Calculated properties

O-vacancy defect near the interface of an amorphous Al₂O₃ film on amorphous SiO₂, 1.2 angstroms inside the Al₂O₃ (amorphous) from interface 1 by r2SCAN meta-GGA (remark: one site in one model; shallow levels aren't counted; a nearby site is lower; a lower state of another sort isn't counted; includes a wider rearrangement of the stack; a lower structure may be missing) -> energetically favored charge state with the Fermi level at the top of the valence band of amorphous Al₂O₃ 2 e, stable charge state with the Fermi level at the conduction band minimum of a-Al₂O₃ 0.00 e